First-principles data

cubic Au₇Zn [Fm-3m]; DFT-r2SCAN; free-carrier plasma frequency 7.64 eV; rms electron group velocity at E_F 11.5 ×10⁵ m/s; ρ·λ 10.0 ×10⁻¹⁶ Ω m²